{"formula": "H-terminated Si(100)-(2×1) (one H per dimer atom) after addition of 2.5 HF per nm²", "case": "recoil ejection of F from the surface, kick along the outward normal to the F atom, which has 1 F-Si bond to the surface and is outermost, 1.18 nm² cell at 0 K, one trajectory after a recoil of 5.077 eV, the departing fragment being the kicked atoms with any ligands that hung on them, less any that have broken away", "xc": "r2SCAN molecular dynamics", "remark": "may be off, as the trajectory didn't conserve energy well", "kinetic energy of the departing fragment along the surface normal at t = 7.81 fs [eV]": 3.85, "kinetic energy of the departing fragment along the surface normal at t = 16.73 fs [eV]": 1.96, "kinetic energy of the departing fragment along the surface normal at t = 51.23 fs [eV]": 0.58, "kinetic energy of the departing fragment along the surface normal at t = 67.73 fs [eV]": 0.32, "kinetic energy of the departing fragment along the surface normal at t = 148.73 fs [eV]": 0.90, "kinetic energy of the departing fragment along the surface normal at t = 282.23 fs [eV]": 0.01}